formula  symmetry  experiment  functional  result
melanothallite (Cl<sub>2</sub>Cu<sub>2</sub>O)  -  ordered moment = 0.64 μB (for Cu, powder neutron diffraction)  r2SCAN+U  maximum sphere-projected spin moment 0.62 Bohr magnetons; altermagnetic stabilisation energy, min E<sub>other</sub> − min E<sub>AM</sub> -3.1 meV per magnetic atom
TlFe2Cl6  C2  -  r2SCAN+U+rVV10  maximum sphere-projected spin moment 3.86 Bohr magnetons; altermagnetic stabilisation energy, min E<sub>other</sub> − min E<sub>AM</sub> -1.1 meV per magnetic atom
orthorhombic CoRhY<sub>2</sub>Zn  Imm2  -  r²SCAN  maximum sphere-projected spin moment 1.27 Bohr magnetons
orthorhombic PaS<sub>3</sub>Y  Pnma  -  r²SCAN  maximum sphere-projected spin moment 1.01 Bohr magnetons; altermagnetic stabilisation energy, min E<sub>other</sub> − min E<sub>AM</sub> -0.2 meV per magnetic atom
tetragonal Fe<sub>3</sub>MnTi<sub>4</sub>  P4/mmm  -  r²SCAN  maximum sphere-projected spin moment 1.30 Bohr magnetons
Sc2C  P-3m1  -  r²SCAN  maximum sphere-projected spin moment 0.10 Bohr magnetons
hexagonal CoGa<sub>2</sub>H<sub>10</sub>Zr<sub>6</sub>  P-62c  -  r²SCAN  maximum sphere-projected spin moment 1.00 Bohr magnetons; average spin splitting within 1 eV below the valence band maximum 0.009 eV; mean spin splitting ⟨ΔE<sub>s</sub>⟩ of the empty bands (lowest 1 eV) 0.008 eV; maximal spin polarization P of the charge current 0.0 %; altermagnetic stabilisation energy, min E<sub>other</sub> − min E<sub>AM</sub> 7.3 meV per magnetic atom
Rb3Ce2US6  C2/m  -  r2SCAN+rVV10  maximum sphere-projected spin moment 2.56 Bohr magnetons
cubic FeHfO<sub>6</sub>Sr<sub>2</sub>  Fm-3m  -  r2SCAN+U  maximum sphere-projected spin moment 3.57 Bohr magnetons
CoRhIrPt  P4mm  -  r²SCAN  maximum sphere-projected spin moment 2.07 Bohr magnetons
tetragonal CCoY<sub>2</sub>Zn  P4/mmm  -  r²SCAN  maximum sphere-projected spin moment 1.12 Bohr magnetons
rhombohedral Nb<sub>3</sub>Se<sub>8</sub>V  R-3m  -  r2SCAN+rVV10  maximum sphere-projected spin moment 1.73 Bohr magnetons